compound; symmetry; case; theory; remark; result
gaseous Al(OH)(Me-amd)2; -; name: bis(N,N'-dimethylacetamidinato)(hydroxo)aluminium; binary-encounter-Bethe (BEB) theory on G0W0 levels//ωB97X-D3(BJ); not checked against measurements; "electron-impact ionization rate coefficient (Maxwellian electrons, kT = 2 eV) 1.3e-15 m³/s; electron-impact ionization rate coefficient (Maxwellian electrons, kT = 3 eV) 8.9e-15 m³/s; electron-impact ionization rate coefficient (Maxwellian electrons, kT = 5 eV) 5.2e-14 m³/s; electron-impact ionization rate coefficient (Maxwellian electrons, kT = 10 eV) 2.6e-13 m³/s"
glassy Ga₂O₃; -; "O atom (bonded to 3 Ga; 2.80 Å from the defect) at interstitial H (charge -1; as a hydroxyl; nearest metals Ga at 2.4 Å, Ga at 2.4 Å, Ga at 2.5 Å, Ga at 3.0 Å and Ga at 3.2 Å)"; HSE06 on r2SCAN geometries; "such values missed their lab check; a learned potential made the glass; metals trap two of the electrons"; quadrupole coupling C_Q of ¹⁷O 5.78 MHz
surface reaction Rh(hfac)(CO)₂(ads) → Rh(CO)₂(ads) + hfac(ads) on Rh(100); -; hfac: hexafluoroacetylacetonate; harmonic transition-state theory on RPBE//rev-vdW-DF2; "the saddle has no imaginary mode on a rigid slab; the barrier may be too low, as DFT didn't follow the whole path"; "log10 of the forward rate constant in s⁻¹ (200 °C) 4.2; log10 of the forward rate constant in s⁻¹ (300 °C) 5.8; log10 of the forward rate constant in s⁻¹ (400 °C) 7.0; log10 of the backward rate constant in s⁻¹ (300 °C, per site at unit coverages) 3.5; log10 of the reaction probability per collision from the gas (300 °C) -1.6"
tetragonal HfO₂ (P42/nmc) whose cation sites are 6.25% Y and 3.12% Ce and whose O sites are 1.56% vacant for charge compensation; -; relaxed lattice parameters and positions (zero stress), one Hf₂₉Y₂CeO₆₃ SQS, no configurational averaging; r2SCAN+rVV10; the tetragonal cell is distorted, and is tetragonal only on average; mean bond length of O 2.149 Å
cubic Mo₃Si; Pm-3n; titanium diffusion via vacancies, substituting for Mo, as a complex with a vacant Mo site; r2SCAN; "not checked against measurements; activation energies built on it missed their lab check"; "migration barrier (in all three dimensions) 3.24 eV; top of the highest hop in which the guest moves (above the lowest guest-vacancy pair) 3.07 eV"
orthorhombic HfO₂; Pca2₁; nitrogen–nitrogen complex (N_O–N_O), lowest formation energy configuration for each q; DD-r2SCAN; "the spin is unsure; a doubtful electronic state; its two charges lie on unlike sites or axes; not checked against measurements"; "transition level above valence band (+3/+2) 2.30 eV; pressure coefficient of the transition level's height above the valence band (+3/+2) -26 meV/GPa; pressure coefficient of the transition level's depth below the conduction band (+3/+2) 37 meV/GPa"
clean C54-TiSi₂(001) slab; -; Si atom (bonded to 2 F, and to 2 Si of the surface) of intact adsorbed SiF2, θ = 0.64 nm⁻²; PBEsol ΔSCF on r2SCAN+rVV10 geometries; "not checked against measurements; the thin slab distorts; the surface is metastable, as it has a lower form; a bond of the surface opens"; core-level Si 2p3/2 binding-energy shift (relative to Si bonded to 2 F in gaseous SiF2, after adding the adsorbate-free surface's work function) -5.58 eV
surface decomposition of SiI₂* to SiI* + I* on the Si termination of Mo₅Si₃(110); -; -; rev-vdW-DF2; not checked against measurements; reaction energy (each species adsorbed separately) -0.65 eV
cubic GaSb; F-43m; recoiling Ga atom, E_recoil = 11.9 eV, single run, T = 0 K, N = 144 atoms, CN = 4 (Sb), PKA direction [1 1 0.17], 28° off the PKA→Sb bond vector, impact parameter b = 0.5 Å to Ga 4.3 Å ahead; r2SCAN molecular dynamics; -; "kinetic energy of the struck atom (at 6.95 fs) 11.16 eV; kinetic energy of the struck atom (at 8.97 fs) 10.62 eV; kinetic energy of the struck atom (at 13.2 fs) 8.97 eV; kinetic energy of the struck atom (at 17.86 fs) 6.72 eV; kinetic energy of the struck atom (at 26.37 fs) 4.62 eV; kinetic energy of the struck atom (at 38.72 fs) 5.05 eV"
conversion of HF and GeF(OH)(SiH₃)₂ to GeF₂(OH)(SiH₃) and SiH₄ in an aqueous medium; -; undissociated species, c = 1 mol/L, pure H2O as implicit solvent only; PBE0-D3(BJ)/SMD//B3LYP-D4; "checked against only a few measurements; the continuum hydrates HF too weakly"; Gibbs energy of reaction at 25 °C -51.1 kJ/mol
4H-SiC; P63mc; Mg on Si's site next to interstitial F, 4H polytype, charge +1, spin 1, on the quasi-cubic site of Si, about Cs symmetry, nucleus: Si with 4 C at 1.85 to 1.89 Å, 1.85 Å from the atom with the most spin, mean of 2 alike, the lower in isotropic coupling's size of 2 such; HSE06; -; "net spin on the atom (in its Voronoi cell) 0.000 electrons; net s spin on the atom (in its PAW sphere) -0.003 electrons; net p spin on the atom (in its PAW sphere) -0.008 electrons; net d spin on the atom (in its PAW sphere) 0.009 electrons"
F/Si(100)-(2×1) with F-Si-Si-F dimers; -; etch step (*Si)2(*SiF)Si• + SF4(g) → (*Si)2(*SiF)SiF + SF3(g) (the dangling bond taking F from SF4), 1.18 nm² supercell; transition-state theory on r2SCAN+rVV10; "this method missed its lab check on barriers; semilocal DFT tends to lower or remove radicals' barriers"; "log10 of the rate of crossing the barrier in s⁻¹ (from the gas at 1 Torr, per free site, 25 °C) 3.4; log10 of the rate of crossing the barrier in s⁻¹ (from the gas at 1 Torr, per free site, 250 °C) 2.9; log10 of the rate of crossing the barrier in s⁻¹ (from the gas at 1 Torr, per free site, 600 °C) 2.9; log10 of the rate constant of crossing the barrier in s⁻¹ (from the adsorbed state, 25 °C) 7.6; log10 of the rate constant of crossing the barrier in s⁻¹ (from the adsorbed state, 250 °C) 10.2; log10 of the rate constant of crossing the barrier in s⁻¹ (from the adsorbed state, 600 °C) 11.5"
aqueous oxidation of the Si-Si bond of SiF3-SiH2PH2 (a cluster model of phosphorus-doped silicon) by peracetic acid; -; stepwise oxidation mechanism, 3 additional explicit waters, etchant concentration 1 mol/L; ωB97M-V/SMD//B3LYP-D4; this method missed its lab check; "Gibbs energy of the reactant complex relative to the separated reactants (25 °C) 25.8 kJ/mol; Gibbs energy of the first transition state relative to the separated reactants (Si-O forms and H transfer, 25 °C) 31.3 kJ/mol; Gibbs energy of the intermediate relative to the separated reactants (adduct, 25 °C) 25.6 kJ/mol; Gibbs energy of the second transition state relative to the separated reactants (2 Si-O bonds form, Si-Si breaks and O-O breaks, 25 °C) 52.9 kJ/mol; Gibbs energy of the product complex relative to the separated reactants (25 °C) -517.1 kJ/mol"
zircon-type ZrSiO₄; -; nitrogen atom occupying an oxygen lattice site, N↑ − N↓ equivalent to 1 μB at q = +4 and 2 μB at q = +3; HSE06; "it has rearranged away from the named sites; the same atoms are lower as another defect; one charge is never the lowest (negative U); one vibration describes it poorly; such barriers missed their lab check, and real ones can be far lower"; classical capture barrier from the configuration-coordinate curves (hole capture at charge +3) 0.74 eV
one H atom on free-standing monolayer h-BN with a single B vacancy; -; -; r2SCAN+rVV10; "not checked against measurements; roughly relaxed, and needn't be a minimum or a saddle"; energy relative to the free atom (held at the neck of the widest channel) -4.74 eV
reaction cyclo[C(CH3)CH2CH2CHCH]* → MeCpH* + H* on Si-terminated ZrSi2(021) (axes c < a < b); -; MeCpH: 1-methylcyclopentadiene; rev-vdW-DF2; -; "C-H distance in the transition state (breaking bond) 1.70 Å; magnitude of the transition state's imaginary frequency (rigid slab) 774 cm-1; net Bader charge on the adsorbate in the transition state -1.04 e; zero-point correction to the forward barrier -0.22 eV"
additional S atom in a-W₂N; -; in one cell, at the highest saddle of the easiest endless path, with nearby atoms W 2.28, W 2.28, W 2.32, W 2.36, N 2.40, N 2.58, W 2.86 Å away, without zero-point energy; r2SCAN; "not checked against measurements; a most stable site has a host atom moved to another place, and a lower one may have been missed; an unconverged hop may be higher; for H in metallic glasses such barriers are mostly above the measured ones; a learned potential made the glass"; activation energy of diffusion 3.45 eV
aqueous cleavage of the Si-O bond of Si(OH)2-O in the ring Si(OH)2O(SiH2O)3 (a cluster model of SiO2) by F⁻ with NH4⁺; -; 3 additional explicit water molecules, 1 M preassociated etchant, associative pathway; B3LYP-D4/C-PCM; this method missed its lab check; Gibbs energy rise at 25 °C (between the two points that set ωB97M-V's barrier) 70.0 kJ/mol
dehydrated a-SiO₂ (strained, exposed Si sites, 1.4 free OH nm⁻²); -; "surface Si atom (bonded to 4 O, and to N of the adsorbate; 1.5 Å below the adsorbate-free surface's top heavy atom) beside intact adsorbed (3-aminopropyl)triethoxysilane, θ = 0.69 nm⁻²"; r2SCAN+rVV10; "one small patch, and a learned potential made the glass; the surface is metastable, as it has a lower form"; "shortest bond length Si-O 1.70 Å; longest bond length Si-O 1.75 Å; bond length Si-N (to the adsorbate) 1.89 Å"
hydroxylated (0001) slab of wurtzite ZnO (bridging OH: 5.6 nm⁻²); -; "surface Zn atom (bonded to 3 O, and to N of the adsorbate; 1.1 Å below the adsorbate-free surface's top heavy atom) beside the adsorbed product of the step O-H* + Ga(NMe2)3 → O-Ga(NMe2)2* + HNMe2, θ = 0.92 nm⁻²"; r2SCAN+rVV10; "the slab has an unscreened polarization field; the product may have lower forms"; "shortest bond length Zn-O 1.96 Å; longest bond length Zn-O 2.04 Å; bond length Zn-N (to the adsorbate) 2.03 Å"
NH₂/OH/NH-terminated a-Si₂N₂O (1.7, 3.4 and 3.4 groups/nm², respectively); -; "etch step (*NH)(*O)SiF2 + HF(g) → (*NH)SiF3 + *OH (HF breaking the Si-O back bond, with a neighbouring group of the surface as the proton's relay; once the site has reacted with 1 HF), the Si whose 1.62 Å bond is severed, initially bonded to F (1.58, 1.60 Å), O (1.62 Å) and N (1.68 Å), simulation cell of 1.18 nm²"; transition-state theory on r2SCAN+rVV10; "this method missed its lab check on barriers; a higher saddle may lie on the way; its edge-sharing tetrahedra may be unusually reactive; one patch of a glass that a learned potential made; one site of one small amorphous model; the surface is metastable, as it has a lower form"; "log10 of the rate of crossing the barrier in s⁻¹ (from the gas at 1 Torr, per free site, 250 °C) 1.1; log10 of the rate of crossing the barrier in s⁻¹ (from the gas at 1 Torr, per free site, 600 °C) 1.4; log10 of the rate constant of crossing the barrier in s⁻¹ (from the adsorbed state, 25 °C) -6.1; log10 of the rate constant of crossing the barrier in s⁻¹ (from the adsorbed state, 250 °C) 1.7; log10 of the rate constant of crossing the barrier in s⁻¹ (from the adsorbed state, 600 °C) 5.8"
pristine Ir(111) slab; -; "band of the C-C stretch of CH bonded to two C and Ir (mixed with the bend of CH bonded to two C and Ir; the higher in wavenumber of 2 such; one mode per cell) at the reacting site before the step C5H5* + H* → CpH (earlier: CpH dissociates at a bond to H), 1.0 nm² supercell"; r2SCAN+rVV10; not checked against measurements; infrared intensity (per cell, field normal to the surface) 0.1 km/mol
Al(C2H5)2Cp adsorbed on Al/Cu-terminated θ-CuAl2(101); -; -; optB88-vdW//rev-vdW-DF2; the same calculation in rev-vdW-DF2 missed its lab check; "formation energy (against Al(C2H5)2Cp(g)) -1.44 eV; formation energy (against Al(s), CH4(g) and H2(g)) 6.98 eV"
rock-salt AlN co-doped with 8.33 at.% In and 8.33 at.% Lu (cation basis); -; relaxed lattice parameters and positions (zero stress), one Al₄₀In₄Lu₄N₄₈ SQS, no configurational averaging; HSE06 on r2SCAN+rVV10 geometries; the same calculation in r2SCAN+rVV10 missed its lab check; energy relative to the wurtzite phase 389.1 meV per formula unit